At the r2SCAN level, wurtzite-derived Mg2PN3 (calculated at 300 K) shows a lattice thermal conductivity along the a axis of 23 W/(m K), a κ_lat (b axis) of 29 W/(m K) and a c-axis lattice thermal conductivity of 32 W/(m K). According to HSE06+SOC, CB electrons in Ag2IF·H2O (P21, #4) has a maximum S²σ/τ at 300 K of 2.3 ×10¹⁰ W/(m K² s), a maximum S²σ/τ at 600 K of 6.5 ×10¹⁰ W/(m K² s) and a maximum S²σ/τ at 900 K of 12 ×10¹⁰ W/(m K² s).